Computed values

r²SCAN predicts that a gold-for-titanium substitution in anti-CdI2-type OTi2 (12.5% Au) has a density of states within about 0.4 eV of the Fermi energy of 0.586 states/eV per atom.

DFT-LDA gives a neutral W-on-Mo antisite in WTiMo2S8 (Imm2) (24-atom cell) a density of states within about 0.4 eV of the Fermi energy of 0.295 states/eV per atom.

HSE12+SOC predicts that Ga2Pt3Sr (P6/mmm, hexagonal) (remark: doubtful) has a density of states within about 0.4 eV of the Fermi energy of 0.174 states/eV per atom.

GGA-PBEsol gives a neutral aluminum-on-indium antisite defect in AlInLa (P-6m2, hexagonal) (36-atom cell) a density of states within about 0.4 eV of the Fermi energy of 0.570 states/eV per atom.

MS-B86bl gives a gallium-for-silicon substitution (site 1 of 3) in C8Nb2Si3W3 (P3m1, trigonal) (16.7% Ga) a density of states within about 0.4 eV of the Fermi energy of 0.428 states/eV per atom.

r2SCAN-L gives Zr6FeGa2 (P-62m) a density of states within about 0.4 eV of the Fermi energy of 1.089 states/eV per atom.

GGA-PBEsol predicts that a neutral indium-on-cobalt antisite defect in CoCuIn2 (P4/mmm, tetragonal) (32-atom cell) has a density of states within about 0.4 eV of the Fermi energy of 0.435 states/eV per atom, a spin polarization P close to the Fermi level of -1.29 %, a total spin moment m_s of the cell of 1.164 μ_B and a maximum site-projected spin moment of 0.715 μ_B.

GGA-PBEsol gives a neutral iron self-interstitial in FeGdSi (P4/nmm, tetragonal) (24-atom cell) a density of states within about 0.4 eV of the Fermi energy of 0.886 states/eV per atom, a spin polarization P close to the Fermi level of -0.03 %, a total spin moment m_s of the cell of 57.78 μ_B and a maximum site-projected spin moment of 7.055 μ_B.

SOGGA gives a neutral As vacancy (site 2 of 2) in Ca8As5S (I-4) (28-atom cell) a density of states within about 0.4 eV of the Fermi energy of 0.104 states/eV per atom.

GGA-PBEsol predicts that an oxygen-for-carbon substitution in AlC2Zr3 MAX phase (P63/mmc, hexagonal) (6.25% O) has a density of states within about 0.4 eV of the Fermi energy of 0.306 states/eV per atom.

HSE predicts that a neutral gold-on-tin antisite defect (site 1 of 3) in Au4Ga3Sn3 (P3m1, trigonal) (40-atom cell) has a density of states within about 0.4 eV of the Fermi energy of 0.316 states/eV per atom.

r²SCAN predicts that a hafnium-for-titanium substitution in Cr4TaTi (F-43m, cubic) (1 in 4) has a density of states within about 0.4 eV of the Fermi energy of 0.657 states/eV per atom.

r2SCAN+SOC predicts that an oxygen-for-carbon substitution (site 1 of 2) in AlC3Nb4 MAX phase (4.17% O) has a density of states within about 0.4 eV of the Fermi energy of 0.336 states/eV per atom.

HSEsol predicts that Ca substituting for Pd in PdSe2 (Pa-3) (1 in 16) has a density of states within about 0.4 eV of the Fermi energy of 0.425 states/eV per atom.

GGA-PBEsol predicts that CaNi4Sb2 (P42/mnm, tetragonal) has a density of states within about 0.4 eV of the Fermi energy of 0.856 states/eV per atom, a Voigt–Reuss–Hill shear modulus of 44.99 GPa, an E_VRH of 119.9 GPa, a single-crystal elastic constant C11 of 139.9 GPa, a single-crystal elastic constant C12 of 90.35 GPa and a single-crystal elastic constant C13 of 111.0 GPa.

GGA-PBEsol predicts that hexagonal CuS has a density of states within about 0.4 eV of the Fermi energy of 0.318 states/eV per atom.

r²SCAN gives a neutral calcium-on-gold antisite defect in Au4Ca3Sr (P4/mmm, tetragonal) (32-atom cell) a density of states within about 0.4 eV of the Fermi energy of 0.626 states/eV per atom.

GGA-PBEsol gives a carbon-for-nitrogen substitution (next to 1 Hf and 5 Zr) in HfN2Zr3 (Amm2, orthorhombic) (1 in 8) a density of states within about 0.4 eV of the Fermi energy of 0.519 states/eV per atom.

DFT-LDA predicts that Pt2Ni3 (I4/mmm) has a density of states within about 0.4 eV of the Fermi energy of 1.720 states/eV per atom, a spin polarization P close to the Fermi level of -35.11 % and a maximum site-projected spin moment of 0.628 μ_B.

DFT-LDA predicts that AlCu2Ni (Cm, monoclinic) has a density of states within about 0.4 eV of the Fermi energy of 0.503 states/eV per atom.

r²SCAN gives a neutral boron vacancy in B2Ni5Y (Immm, orthorhombic) (32-atom cell) a density of states within about 0.4 eV of the Fermi energy of 0.558 states/eV per atom.

r²SCAN gives a zinc-for-silver substitution (site 1 of 3) in Ag6As2Sr (P4/mmm, tetragonal) (1 in 24) a density of states within about 0.4 eV of the Fermi energy of 0.301 states/eV per atom.

r²SCAN predicts that YPd2Si (P63/mmc) has a density of states within about 0.4 eV of the Fermi energy of 0.474 states/eV per atom.

SOGGA predicts that Pt substituting for Ni (site 1 of 2) in HfTaNi6 (P-6m2) (1 in 18) has a density of states within about 0.4 eV of the Fermi energy of 0.451 states/eV per atom.

HSE predicts that Bi substituting for Si in A15 Nb3Si (Pm-3n) (12.5% Bi) has a density of states within about 0.4 eV of the Fermi energy of 0.825 states/eV per atom.

DFT-LDA gives a neutral silver vacancy (site 1 of 5) in Ag14InSn (P4/mmm, tetragonal) (32-atom cell) a density of states within about 0.4 eV of the Fermi energy of 0.298 states/eV per atom.

HSE gives MnFeAl2 (Fm-3m) a density of states within about 0.4 eV of the Fermi energy of 0.300 states/eV per atom, a spin polarization P close to the Fermi level of -45.32 % and a maximum site-projected spin moment of 3.701 μ_B.

r2SCAN+rVV10 predicts that a neutral nitrogen vacancy (next to 3 Cr and 3 V) in CrN4V2W (P-6m2, hexagonal) (32-atom cell) has a density of states within about 0.4 eV of the Fermi energy of 0.438 states/eV per atom.

HSE predicts that BaCu2MgSi2 (P-3m1, trigonal) has a density of states within about 0.4 eV of the Fermi energy of 0.389 states/eV per atom, a Voigt–Reuss–Hill shear modulus of 44.60 GPa, an E_VRH of 109.5 GPa, a single-crystal elastic constant C11 of 145.6 GPa, a single-crystal elastic constant C12 of 37.43 GPa and a single-crystal elastic constant C13 of 31.33 GPa.

r²SCAN predicts that Cd substituting for Al (next to 6 Al and 6 W) in Ti2W2AlC3 (P-6m2) (25% Cd) has a density of states within about 0.4 eV of the Fermi energy of 0.449 states/eV per atom.

rev-vdW-DF2 predicts that Au6Ag (P4/mmm) has a density of states within about 0.4 eV of the Fermi energy of 0.253 states/eV per atom.

TM gives a lithium-for-cobalt substitution in L21 AlCo2Fe (25% Li) a density of states within about 0.4 eV of the Fermi energy of 0.428 states/eV per atom, a spin polarization P close to the Fermi level of -4.81 %, a total spin moment m_s of the cell of 8.328 μ_B and a maximum site-projected spin moment of 2.672 μ_B.